{"formula": "the Ir adatom on fcc Ir(210)", "case": "ideal cut", "xc": "r²SCAN", "remark": "not checked against measurements; this ideal face wouldn't be stable in equilibrium", "Vineyard attempt frequency across [001] [THz]": 18, "modulus of the imaginary normal-mode frequency at the saddle-point configuration, across [001] [THz]": 0.7}